Crystal & Symmetry & Case & Method & Remark & Result \\
\hline
model SiOCH: methylated a-SiO$_2$, 2.8 Si-CH$_3$ nm⁻², 1.4 OH nm⁻² & - & trimethylaluminium adsorbed, A = 1.45 nm² per cell & ωB97M-V//r2SCAN+rVV10 & not checked against measurements; one patch of a glass that a learned potential made; the slab may have a lower form & E$_{ads}$ of the molecule (negative = bound) -1.01 eV \\
surface step Ru(CH$_3$)Cl(CO)$_3$* + H* → RuCl(CO)$_3$* + CH$_4$* on the (0001) face of ruthenium & - & - & harmonic transition-state theory on r2SCAN+rVV10//rev-vdW-DF2 & the same calculation in rev-vdW-DF2 missed its lab check on barriers; a much lower path may exist & base-10 logarithm of the per-site forward rate constant in s⁻¹ at 200 °C and unit coverages -1.3; base-10 logarithm of the per-site forward rate constant in s⁻¹ at 300 °C and unit coverages 1.3; base-10 logarithm of the per-site forward rate constant in s⁻¹ at 400 °C and unit coverages 3.1; log10 of the reverse reaction rate per site in s⁻¹ at unit coverages and 300 °C -3.0 \\
the gas-phase dissociative ionization e⁻ + SnEt3Cl → SnEt2Cl⁺ + C2H5 + 2 e⁻ & - & - & PBE0-D3(BJ)//ωB97X-D3(BJ) & not checked against measurements & thermochemical threshold at 0 K 9.34 eV \\
Al ad-cluster of 2 atoms on Ag(111) & - & lowest-energy structure found, unreacted with the surface & DFT (PBEsol) & the same calculation in r2SCAN+rVV10 missed its lab check & energy released per atom when isolated adatoms aggregate into the cluster (positive if exothermic) 0.25 eV; E$_{detach}$ (one atom to an isolated adatom) 0.50 eV; formation energy per atom with respect to bulk metal 0.66 eV; binding energy per atom relative to free atoms (positive = bound) 3.15 eV \\
Fe on S's site in free-standing monolayer 2H-MoS2 & - & - & r2SCAN+rVV10 & - & ground-state charge for electron chemical potential at midgap 0.00 e \\
amorphous Ga-Zn oxide (Ga:Zn = 1:1) & - & Ga atom (with a share of the trapped electrons; neighbours O at 1.83, 1.85 and 1.92 Å; nearest metal Zn at 2.51 Å; 1.6 Å from the defect) at an O vacancy holding one H (charge -1; as H on metal; the missing O was bonded to 2 Ga and 2 Zn; nearest metals Ga at 1.5 Å, Ga at 1.6 Å, Zn at 1.9 Å, Zn at 2.4 Å and Zn at 2.9 Å) & r2SCAN meta-GGA & not checked against measurements; a learned potential made the glass; metals trap two of the electrons, and in HSE06 such forms are almost never as stable as charge +1; without the cell's charged background, about 0.2 eV higher per unit of positive charge; with the core hole its sign may differ & initial-state contribution to the Ga 1s binding energy shift from the average over Ga atoms in the defect-free film 0.09 eV; ΔE$_B$(Ga 1s, initial state) with respect to the same site in the defect-free cell 0.03 eV \\
clean (110) surface of molybdenum & - & surface Mo atom (bonded to 10 Mo, and to C of the adsorbate; 0.1 Å above the adsorbate-free surface's top heavy atom) beside reacted COS (split into CO (on Mo) and S (on Mo)), adsorbed at an areal density of 0.89/nm² & RPBE ΔSCF on r2SCAN+rVV10 geometries & its lab check passed, but had no case like this; other products may be lower & Mo 3d5/2 BE (vs. E$_F$, one-point calibration to experiment) 227.74 eV; E$_B$(Mo 3d5/2) − E$_B$(substrate Mo 3d5/2) -0.16 eV \\
CuAl$_2$ & I4/mcm & H trapped at a vacancy of Cu, nearest neighbors of H: 2 Al & r2SCAN meta-GGA & not checked against measurements; a site further from the vacancy may bind it more & vacancy trapping energy of interstitial hydrogen neglecting zero-point energy (positive when trapping is favorable) -0.01 eV; E$_{bind}$(H_i–vacancy) incl. ZPE (attraction positive) -0.02 eV \\
gaseous PtCl3 & - & name: platinum trichloride & ωB97M-V//ωB97X-D3(BJ) & not checked against measurements & vertical ionization energy 10.54 eV; IE_ad 10.10 eV; vertical electron affinity 4.08 eV; EA_ad 4.27 eV; vertical detachment energy of the anion 4.39 eV \\
bare a-InGaZnO$_4$ surface & - & C atom (in C6H15InN; bonded to 2 H and 2 C) of reacted (3-dimethylaminopropyl)dimethylindium (split into C6H15InN (on O) and CH3 (on In)), adsorbed at an areal density of 0.86/nm² & PBEsol ΔSCF on r2SCAN+rVV10 geometries & its lab check passed, but had no case like this; one small patch, and a learned potential made the glass; other products may be lower & binding energy E$_b$ of the carbon 1s level with respect to the vacuum level of the surface without adsorbates (calibrated to one measured line) 290.80 eV \\
SiH2 adsorbed on Si(111), with one H on each top Si atom & - & coverage 0.87 per nm², reacted: SiH3 (with H from the surface, on Si) & RPBE-D3//r2SCAN+rVV10 & not checked against measurements & adsorption energy with surface reaction, referenced to the gas-phase molecule (exothermic negative) -2.74 eV \\
gaseous ZnEtPh & - & name: ethyl(phenyl)zinc & ωB97M-V//ωB97X-D3(BJ) & - & C 2p component of the MO emptied upon vertical ionization 98 %; RMS radius of the vertically ionized orbital 1.8 Å \\